Simulation summary

* RbCl2F in P4/mmm, no. 123, ε_[100] = +0.5%, uniaxial: PBEsol minimum optical phonon frequency ω_min at the Γ point (imaginary modes negative) 48.05 cm-1
* YSF in P63mc: r2SCAN minimum optical phonon frequency ω_min at the Γ point (imaginary modes negative) 63.08 cm-1, mean electronic dielectric constant ε∞ 4.211, long-wavelength refractive index n∞ averaged over polarisation directions 2.052, linear birefringence (e-ray index minus o-ray index) 0.067
* Mn2FeCo in Pmm2, no. 25, pressure: 4 GPa: HSE06 minimum optical phonon frequency ω_min at the Γ point (imaginary modes negative) 166.1 cm-1
* Ca8Zn3Ag in P422, no. 89: PBEsol minimum optical phonon frequency ω_min at the Γ point (imaginary modes negative) -34.28 cm-1
* Cs2NaRhF6 in Fm-3m, no. 225, +1.5% (001) biaxial strain: PBEsol minimum optical phonon frequency ω_min at the Γ point (imaginary modes negative) 69.41 cm-1, mean electronic dielectric constant ε∞ 2.599, long-wavelength refractive index n∞ averaged over polarisation directions 1.612, linear birefringence (e-ray index minus o-ray index) -0.003
* ordered Mg0.5Cd0.5SiP2 in I-4, no. 82, +2.4% (001) biaxial strain: PBEsol minimum optical phonon frequency ω_min at the Γ point (imaginary modes negative) 84.19 cm-1
* RbLiCdO2 in C2/m, no. 12: r2SCAN minimum optical phonon frequency ω_min at the Γ point (imaginary modes negative) 49.35 cm-1, mean electronic dielectric constant ε∞ 3.534, long-wavelength refractive index n∞ averaged over polarisation directions 1.880
* Ru5Si in Cmmm, no. 65: PET-OMat-S (machine-learned potential) minimum optical phonon frequency ω_min at the Γ point (imaginary modes negative) 57.03 cm-1
* ordered In0.5Ga0.5 in P4/mmm, no. 123: PBEsol minimum optical phonon frequency ω_min at the Γ point (imaginary modes negative) 81.23 cm-1
* RbHBrI in Pm, no. 6: r2SCAN minimum optical phonon frequency ω_min at the Γ point (imaginary modes negative) 33.78 cm-1, mean electronic dielectric constant ε∞ 2.507, long-wavelength refractive index n∞ averaged over polarisation directions 1.583
* TeSe2 in C2, no. 5, ε_[010] = -3%, uniaxial: r2SCAN+D3(BJ) minimum optical phonon frequency ω_min at the Γ point (imaginary modes negative) 105.9 cm-1
* BeCu2Cl4 in I-42m, no. 121, pressure: 8 GPa: HSE03 minimum optical phonon frequency ω_min at the Γ point (imaginary modes negative) 59.39 cm-1
* MgHg3Te4 in P3m1: r2SCAN minimum optical phonon frequency ω_min at the Γ point (imaginary modes negative) 17.60 cm-1
* NaLiSe in F-43m: PBEsol minimum optical phonon frequency ω_min at the Γ point (imaginary modes negative) 198.4 cm-1, mean electronic dielectric constant ε∞ 4.131, long-wavelength refractive index n∞ averaged over polarisation directions 2.033, linear birefringence (e-ray index minus o-ray index) 0.000
* BaMn2PAs in I4mm, no. 107: HSE06 (remark: doubtful: it relaxed to a cell whose proportions differ from the given one's by over 8%) minimum optical phonon frequency ω_min at the Γ point (imaginary modes negative) 58.20 cm-1
* Mg2Hg5Se2Te5 in R3m, no. 160: SevenNet-0 (machine-learned potential) minimum optical phonon frequency ω_min at the Γ point (imaginary modes negative) 13.12 cm-1
* Y3Zn2Si in P4/mmm, no. 123: GAM minimum optical phonon frequency ω_min at the Γ point (imaginary modes negative) 79.65 cm-1
* InBN2 in P-4m2: PBEsol minimum optical phonon frequency ω_min at the Γ point (imaginary modes negative) 242.6 cm-1
* ordered W0.5Mo0.5Pt2 in P4/mmm, no. 123, ε_[001] = +2.4%, uniaxial: HSE06 minimum optical phonon frequency ω_min at the Γ point (imaginary modes negative) 42.43 cm-1
* LaPd5P in P4/mmm, no. 123: HSE06 minimum optical phonon frequency ω_min at the Γ point (imaginary modes negative) 68.70 cm-1
* Ca3AlAsO3 in P6_3/mmc, no. 194: r2SCAN minimum optical phonon frequency ω_min at the Γ point (imaginary modes negative) -198.0 cm-1, mean electronic dielectric constant ε∞ 5.441, long-wavelength refractive index n∞ averaged over polarisation directions 2.333
* 2H-ScCuO2 in P63/mmc: r2SCAN+D3(BJ)-ATM minimum optical phonon frequency ω_min at the Γ point (imaginary modes negative) 50.69 cm-1, mean electronic dielectric constant ε∞ 5.520, long-wavelength refractive index n∞ averaged over polarisation directions 2.349, linear birefringence (e-ray index minus o-ray index) -0.190
* distrontium cuprate in Immm, no. 71, (001) biaxial strain, ε∥ = +2.4%, ε⊥ = 0: HSE12 minimum optical phonon frequency ω_min at the Γ point (imaginary modes negative) 109.8 cm-1
* WC2 in R-3m: r2SCAN minimum optical phonon frequency ω_min at the Γ point (imaginary modes negative) -215.5 cm-1